DFT results

| Formula | Space group | System | Functional | Remark | p-projected spin magnetization within the atom's PAW sphere [electrons] |
|---|---|---|---|---|---|
| quartz (SiO2) | No. 154 | pair made of interstitial hydrogen and a silicon vacancy, charge -2, spin 1/2, about C1 symmetry, nucleus: O with 2 Si at 1.60 to 1.81 Å, part of the defect, 2.49 Å from the atom with the most spin | HSE | - | 0.024 |
| beta-Si3N4 | - | pair made of phosphorus substituting for silicon and carbon substituting for silicon, charge 0, spin 1/2, about C1 symmetry, nucleus: N with 1 C at 1.44 Å and 2 Si at 1.75 to 1.76 Å, 1.44 Å from the atom with the most spin | HSE | - | 0.020 |
| α-Al2O3 | No. 167 | copper substituting for aluminum, charge -1, spin 1/2, about C1 symmetry, nucleus: O with 3 Al at 1.81 to 1.91 Å and 1 Cu at 1.98 Å, 1.98 Å from the atom with the most spin, mean of 2 alike | HSE | - | 0.018 |
| m-HfO2 | - | native hafnium interstitial, charge -1, spin 1/2, about C1 symmetry, nucleus: O with 4 Hf at 2.14 to 2.28 Å, 3.55 Å from the atom with the most spin | HSE | - | 0.013 |
| InGaZnO4 | P2/m | Al on Ga's site next to a vacancy of Zn, Ga and Zn ordered in rows, charge -1, spin 1/2, about C1 symmetry, nucleus: O with 2 Ga at 1.87 to 2.15 Å and 2 Zn at 2.00 to 2.03 Å, 2.54 Å from the atom with the most spin | HSE | this charge is never the stable one | 0.063 |